β-phase Si₃N₄ (0001) surface with areal densities of 6.0 NH₂/nm² and 6.0 NH/nm², band of the less bonded N-H stretch of hydrogen-bonded NH2 bonded to Hf and Si (one mode per cell) at the reacting site before the step N-H* + N-HfCl3* → (N)2HfCl2* + HCl (earlier: HfCl4 binds at N-H and loses Cl as HCl), lateral cell size 1.5 nm² | r2SCAN+rVV10 (remark: such values missed their lab check in r2SCAN+rVV10; rough for a hydrogen-bonded group) | Morse-estimated fundamental ν_01: 3312 cm⁻¹